| Compound | Space group | System | Functional | Result |
|---|---|---|---|---|
| Hf₃NbRh₁₂ | Im3̄m | - | r2SCAN | unit cell dimension a 7.803 angstrom; density 13.03 g cm⁻³; mean NN distance 2.743 angstrom; smallest first-neighbour distance of rhodium 2.740 angstrom; d_max from Rh to its first coordination shell 2.778 angstrom |
| CH₃Cl | Cmc2₁ | at 3 GPa | HSE06+D3 | unit cell dimension a 5.913 angstrom; b-axis length 4.729 angstrom; length of lattice vector c 7.096 angstrom; density 1.690 g cm⁻³; mean NN distance 1.220 angstrom; smallest first-neighbour distance of carbon 1.083 angstrom |
| FeTaNbO₆ | Cm | spins parallel | PBEsol | unit cell dimension a 9.777 angstrom; b-axis length 3.758 angstrom; length of lattice vector c 6.546 angstrom; density 6.469 g cm⁻³; mean NN distance 1.875 angstrom |
| HfZr₃SiC₂ | Cmcm | - | r2SCAN | unit cell dimension a 3.422 angstrom; b-axis length 11.26 angstrom; length of lattice vector c 11.63 angstrom; density 7.476 g cm⁻³; mean NN distance 2.357 angstrom |